Calculated properties

Ta6PdTe (P21/m)
functional: DFT (r2SCAN)
magnetic moment per atom: 0.00 μB/atom

MgZnSnIrSbO8 (P212121), (110) surface
functional: DFT (r2SCAN)
surface formation energy: 1.32 J m⁻²

Zn₂Ta₄C₃ (P3̄m1)
functional: DFT (r2SCAN)
area-averaged γ of the equilibrium crystal shape (ECS): 1.25 J m⁻²
area fraction of the dominant facet family in the Wulff shape: 50 %
flatness of the crystal's equilibrium form: 2.39
elongation of the equilibrium crystal shape: 1
formation energy E_f of 5 nm NPs: -0.320 eV atom⁻¹

Zn₄CdTe₅ (P3m1)
functional: DFT (r2SCAN)
ion-clamped dielectric constant (r²SCAN): 7.62